{"compound": "K2Bi3", "space_group": "Fmmm", "method": "HSE", "calculated band-gap energy [eV]": 0.00}
{"compound": "tetragonal As4 Ba2 Mn2 Sn1", "space_group": "No. 115", "method": "HSE", "calculated band-gap energy [eV]": 0.77}
{"compound": "chalcopyrite GaAlAs2", "method": "r2SCANh", "calculated band-gap energy [eV]": 2.22}
{"compound": "tetragonal Fe1 Mn1 Si2 Y1", "space_group": "No. 119", "method": "r²SCAN", "calculated band-gap energy [eV]": 0.00}
{"compound": "rhombohedral F3 Li1 Mg1", "space_group": "No. 148", "method": "PBE0", "calculated band-gap energy [eV]": 10.68}
{"compound": "NiReSbO6", "space_group": "P42nm", "method": "r²SCAN", "calculated band-gap energy [eV]": 0.00}
{"compound": "Rb3Sn2HO3", "space_group": "P-3m1", "method": "HSE", "calculated band-gap energy [eV]": 2.54}
{"compound": "monoclinic Mo2 Rb5 S10 Sc3", "space_group": "No. 12", "method": "HSE", "calculated band-gap energy [eV]": 2.36}
{"compound": "trigonal Au3 Se2 Tl1", "space_group": "No. 164", "method": "HSE", "calculated band-gap energy [eV]": 1.43}
{"compound": "tetragonal Mg1 Se4 Zn3", "space_group": "No. 121", "method": "HSE", "calculated band-gap energy [eV]": 2.62}
{"compound": "rhombohedral F4 Hg1 Rb2", "space_group": "No. 160", "method": "HSE", "calculated band-gap energy [eV]": 4.04}
{"compound": "monoclinic H2 Na1 O4 P1", "space_group": "No. 9", "method": "HSE", "calculated band-gap energy [eV]": 7.62}
{"compound": "rhombohedral As1 Hg3 I1 O4", "space_group": "No. 146", "method": "an optimally tuned hybrid with spin-orbit coupling", "calculated band-gap energy [eV]": 2.72}
{"compound": "rhombohedral Ag1 Lu1 S2", "space_group": "No. 166", "method": "HSEsol", "calculated band-gap energy [eV]": 2.96}
{"compound": "SrLaTcN4", "space_group": "Pnma", "method": "HSE", "calculated band-gap energy [eV]": 2.70}
{"compound": "monoclinic Na6 Sn2 Zn1", "space_group": "No. 12", "method": "HSE", "calculated band-gap energy [eV]": 0.17}
{"compound": "orthorhombic Au3 Na1 O2", "space_group": "No. 72", "method": "HSE", "calculated band-gap energy [eV]": 1.75}
{"compound": "hexagonal As1 Cu1 Li2", "space_group": "No. 194", "method": "HSE", "calculated band-gap energy [eV]": 0.00}
{"compound": "Mn4AsBr5", "space_group": "I-4", "method": "r2SCAN+U+rVV10", "calculated band-gap energy [eV]": 2.12}
{"compound": "tetragonal Sn1 Te5 Tl2", "space_group": "No. 140", "method": "r²SCAN", "calculated band-gap energy [eV]": 0.13, "lab value": "Sn1 Te5 Tl2 (phase not stated): band gap = 0.25 eV (Seebeck curve shape)"}
{"compound": "Cs2Zn3N2S", "space_group": "C2", "method": "r²SCAN", "calculated band-gap energy [eV]": 0.94}
{"compound": "cubic Na3 Sb1 Te4", "space_group": "No. 217", "method": "r2SCAN+rVV10", "calculated band-gap energy [eV]": 0.00}
{"compound": "cubic Br6 Ge1 K2", "space_group": "No. 225", "method": "an optimally tuned hybrid with spin-orbit coupling", "calculated band-gap energy [eV]": 2.87}
{"compound": "rhombohedral O6 Re1 Sr2 Tc1", "space_group": "No. 148", "method": "r²SCAN", "calculated band-gap energy [eV]": 0.79}